Compound  Space group  Case  Theory  Remark  Result
Cr2GaC  R-3m  (11-20) surface, 7.1 Å film  HSE06  doubtful: it includes the strain energy of another functional's geometry  E_surf 1.66 J/m²
hafnium zirconium tantalum nitride Hf₃Zr₂TaN₆  P3m1  neutral Hf monovacancy (V_Hf) (site 3 of 3), supercell size: 48 atoms, reference: pure elements  r2SCAN+rVV10  -  E_form 2.71 eV
Hf2ZnN  -  (11-20) film, about 10 Å thick (on the ordered crystal's own axes)  PBEsol  -  electron work function 3.41 eV
WMoS₂Se₂  C2/m  sheet, 1L nanosheet  rVV10  doubtful  ionisation energy 5.30 eV